Computed values

Y2GaInN4 (R-3m), (11-20) surface, 5.0 Å film; DFT (PBEsol); ionization energy 3.51 eV